Simulation summary

PET-OMat-S (machine-learned potential) predicts that Fe3As2O8 (P-1) (+2% (001) biaxial strain, out-of-plane dimension fixed) has an energy relative to the unstrained cell of 5.106 meV/atom and a mean in-plane stress, positive in tension of 3.089 GPa.
r2SCAN+rVV10 predicts that C2H8N6NiS2 (P2_1/c) (under 1 GPa pressure) (remark: doubtful) has a hole mass (harmonic mean over directions) of 4.317 m_e.
PET-OMAD-S (machine-learned potential) predicts that intermetallic Lu3Ru2Al (P4/mmm) (-3.6% isotropic strain within the (001) plane) has a volume of 19 Å³ per atom.
PBEsol gives Mg2GdPd (I4/mmm) a formation energy of -0.3 eV per atom.
PET-MAD-S 1.6 (machine-learned potential) predicts that intermetallic Cu4Ag2Al9 (P-1) has a lowest optical phonon at the zone centre (negative if imaginary) of 73.41 cm⁻¹.
LDA predicts that MnNiGa4 (P4/mmm) has a density of states within about 0.2 eV of the Fermi level of 0.496 states/eV per atom, a spin polarisation near the Fermi level of -14.91 % and a largest spin moment on one atom of 2.246 μB.
PET-OMat-S (machine-learned potential) predicts that Hf3VRh4 (I4/mmm) has a volume of 17 Å³ per atom.
HSE06 predicts that CdCaOS (P6_3mc) (uniaxial [0001] strain of +1.5%) has a lattice constant a of 3.834 Å, a lattice constant c of 12.49 Å, a density of 4.187 g/cm³, a mean distance to the nearest neighbour of 2.291 Å, a shortest distance from Ca to its first shell of neighbours of 2.340 Å and a longest distance from Ca to its first shell of neighbours of 2.340 Å.
OFR2 predicts that Cu4Mg2SiGeS6Se2 (Cm) has a calculated smallest direct gap of 0.938 eV.
PBEsol gives intermetallic Co2Ni2AgAl5 (P2/m) (under 2 GPa pressure) a density of states within about 0.2 eV of the Fermi level of 0.506 states/eV per atom.
SCAN predicts that intermetallic NiPd3InSn (P3m1) (remark: doubtful: it includes the strain energy of another functional's geometry) has a formation energy of -0.3 eV per atom.
vdW-DF-cx predicts that C14H10Br4FeS9 (P-1) (under 4 GPa pressure) has a largest spin moment on one atom of 3.589 μB.
rVV10 predicts that C2HCl5 (Pnma) (under 0.5 GPa pressure) has a hole mass (harmonic mean over directions) of 2.837 m_e.
r2SCAN predicts that intermetallic MnFeHfGa2 (I-4m2) (using the MnFeHfSi2 cell parameters) has a density of states within about 0.2 eV of the Fermi level of 0.535 states/eV per atom, a spin polarisation near the Fermi level of -5.13 %, a largest spin moment on one atom of 2.825 μB and an orbital moment of the most magnetic element of -0.001 μB.
HSE06+D3 predicts that HgBrI (Cmc2_1) (under 4 GPa pressure) has a volume of 29 Å³ per atom.
PBEsol predicts that Sn3GeSi8 (Cm) (uniaxial [001] strain of -1.5%) has a volume of 25 Å³ per atom.